Computed values

Nb$_{3}$HfO$_{8}$ (No. 71) by DFT-PBEsol → volume 12 Å³/atom
MgCd$_{2}$Se$_{3}$ (No. 156) by DFT-PBEsol → volume 28 Å³/atom